{"compound": "hydrogen-terminated silicon (100)-(2×1) with singly capped dimer atoms and 6.8 × 10¹⁴ cm⁻² of fluorine in place of hydrogen", "system": "recoil ejection of SiF from the surface, 8.461 eV of recoil energy imparted along the outward normal to the entire SiF moiety, attached via 3 Si–Si bonds with its Si lying 1.51 Å beneath the topmost atom, 1.18 nm² simulation cell, 0 K, single run", "method": "r²SCAN molecular dynamics", "outward z-displacement of SiF at time 9.01 fs [Å]": 0.52, "outward z-displacement of SiF at time 18.86 fs [Å]": 1.02, "outward z-displacement of SiF at time 30.74 fs [Å]": 1.52, "outward z-displacement of SiF at time 45.5 fs [Å]": 2.02, "outward z-displacement of SiF at time 61.26 fs [Å]": 2.51, "outward z-displacement of SiF at time 81.16 fs [Å]": 3.04}